Calculated properties

| formula | system | functional | remark | hydrostatic strain-induced shift in formation energy for charge state q = -2 at ΔV/V = -1.5%, with EF at the valence band maximum [meV] | hydrostatic strain-induced shift in formation energy for charge state q = -2 at ΔV/V = +1.5%, with EF at the valence band maximum [meV] | ΔEf at -2% biaxial strain in the (001) plane, lowest-energy defect orientation, q = -2, EF = E_VBM [meV] | ΔEf at +2% biaxial strain in the (001) plane, lowest-energy defect orientation, q = -2, EF = E_VBM [meV] | change in defect formation energy at -1% strain under uniaxial stress along [110] for charge state -2, most favorable orientation, Fermi level at the VBM [meV] | change in defect formation energy at +1% strain under uniaxial stress along [110] for charge state -2, most favorable orientation, Fermi level at the VBM [meV] |
|---|---|---|---|---|---|---|---|---|---|
| zinc-blende ZnTe | Zn-site vacancy, ground-state structure at each charge state q | HSE06 hybrid DFT | not checked against measurements | -84 | 69 | -236 | -123 | -122 | -29 |